First-principles data

According to rev-vdW-DF2, Si2Cl6 adsorbed on the mixed nickel/silicon-terminated (111) face of NiSi already covered with 6.9 CO species per square nanometer (1.16 nm² cell) (remark: this method missed its lab check on clean surfaces; the surface itself rearranges) has an adsorption energy (negative if bound) of -0.57 eV and a change in adsorption energy from the clean surface (positive if weaker) of -0.03 eV.